DFT results

Calculations on Ta5Ga2C3 [R-3m] with PET-OMat-S (machine-learned potential) yield a polycrystalline shear modulus in the Voigt-Reuss-Hill approximation of 114.6 GPa, a Hill Young's modulus EH of 289.8 GPa, a c11 of 341.0 GPa, a c12 of 116.0 GPa, a c13 of 154.6 GPa and a c33 of 314.7 GPa.
Calculations on NaAlSe2 [I4/mcm] with PBEsol+D3(BJ) yield a polycrystalline shear modulus in the Voigt-Reuss-Hill approximation of 20.24 GPa, a Hill Young's modulus EH of 51.75 GPa, a c11 of 52.40 GPa, a c12 of 34.15 GPa and a c13 of 15.22 GPa.
Calculations on Na3Eu3Sb2Bi [P-62m] with PET-OMat-S (machine-learned potential) yield a polycrystalline shear modulus in the Voigt-Reuss-Hill approximation of 18.01 GPa, a Hill Young's modulus EH of 44.64 GPa, a c11 of 44.50 GPa, a c12 of 19.03 GPa, a c13 of 17.92 GPa and a c33 of 60.13 GPa.
With PET-OMat-S (machine-learned potential), we obtain for MnFe2CoNi [P4mm] a polycrystalline shear modulus in the Voigt-Reuss-Hill approximation of 60.28 GPa, a Hill Young's modulus EH of 156.3 GPa, a c11 of 238.9 GPa, a c12 of 15.82 GPa, a c13 of 116.3 GPa and a c33 of 196.2 GPa.